Within DFT (r2SCAN), orthorhombic Ta<sub>3</sub>HfC<sub>4</sub> (#47) (in the Ta<sub>3</sub>TiC<sub>4</sub> lattice) is found to have an electronic density of states near the Fermi level (within about 0.2 eV) of 0.291 states/eV per atom.
Ti2Pt2NiCuAl2 (P-4m2) (at 10 GPa) was studied in optB86b-vdW, where its electronic density of states near the Fermi level (within about 0.2 eV) equals 0.615 states/eV per atom.